Calculated properties

When an ordered monolayer of the alkyne C8H6 (R-C≡CH → RCC* + ½ H2, R = phenyl) on clean nickel (111) surface (3.21 molecules per nm², 1 per cell) is calculated with optB88-vdW on rev-vdW-DF2 geometries (remark: this kind of calculation missed its lab check; such changes were mostly too negative; noisy by about 0.05 eV), the ΔΦ is -1.20 eV.